Computed values

- orthorhombic NiPdGeSi (No. 31): CHGNet 0.3.0 (machine-learned potential) mean atomic volume 14.4 Å^3/atom